Computed values

formula; symmetry; functional; heat of formation [eV/atom]
MgZnV2O6; Cm; r2SCAN+U; -2.41
HfThSr₂P₄; P2/m, #10; r2SCAN+rVV10; -1.48
RhScSb; F4̄3m, #216; r2SCAN meta-GGA; -1.05
C₃₀H₂₄Cl₂N₈O₂; P1̄, #2; r2SCAN+rVV10; 0.00